First-principles data

With r²SCAN, we obtain for 3R-LiTiS2 (R-3m) a B$_{0}$ of 66 GPa. With r²SCAN, we obtain for WSiO$_{5}$ (P4/n, tetragonal) a mean atomic volume of 12.0 Å³ per atom. With r2SCAN, from the Fermi surface, we obtain for AlGe (Pmma, orthorhombic) a ⟨ħω_p⟩ of 5.27 eV. With r²SCAN, we obtain for MgAuZn$_{2}$ (F$\bar{4}$3m, cubic) a formation energy per atom of -0.24 eV/atom. Calculations on ScTaCo2BiSb (I-4) with r²SCAN yield a net spin moment of 0.00 μB per atom. Calculations on ZrNb$_{2}$C$_{3}$ (C2/m, monoclinic) with r2SCAN with the coupling to phonons yield a Sommerfeld constant from r2SCAN with any spin-orbit coupling correction included of 7.39 mJ/(mol K²). With r²SCAN, we obtain for BaYb$_{3}$O$_{4}$ (R$\bar{3}$m, rhombohedral) a B$_{0}$ of 110 GPa. Calculations on Bi$_{12}$WMo$_{3}$Te$_{2}$O$_{36}$ (P1, triclinic) with r²SCAN yield a mean atomic volume of 13.5 Å³ per atom. With r²SCAN, we obtain for ZrSn2O6 (P-31m) a r2SCAN Boltzmann-transport lattice thermal conductivity κ$_{l}$ along the best-conducting direction at room temperature of 17.68 W m⁻¹ K⁻¹ and an increase in κ$_{L}$ from natural abundance to isotopically pure at room temperature in r2SCAN of 2.7 %. Calculations on ThHfZr$_{4}$Ge$_{2}$O$_{16}$ (P2, monoclinic) with r²SCAN yield a rigidity modulus of 55 GPa and an E-modulus of 150 GPa. With Boltzmann equation in r2SCAN, we obtain for Co3RhSn3Ge3Te6 (R-3) (temperature: 300) a κ$_{l}$,avg (300 K, phonon BTE, r2SCAN) of 3.46 W m⁻¹ K⁻¹, a lattice contribution to the thermal conductivity along the least conducting axis at room temperature, calculated by solving the BTE with the r²SCAN functional of 3.34 W m⁻¹ K⁻¹, a κ$_{L}$ anisotropy (max/min) at room temperature from the r²SCAN phonon BTE of 1.11, a mean phonon Γ/ω at room temperature (r2SCAN BTE) of 0.67 % and a proportion of κ$_{L}$ due to wave-like phonon tunnelling at room temperature (Boltzmann equation, r2SCAN) of 5.24 %. Calculations on GdAu$_{3}$O$_{6}$ (I4$_{1}$/a, tetragonal) (gap: HSE06, wavelength: 1064, thickness: 500) with r2SCAN with independent particles and HSE06's gap, at long wavelengths yield an independent-particle refractive index in the long-wavelength limit of 2.42 and a long-wavelength birefringence in the independent-particle approximation of 0.194.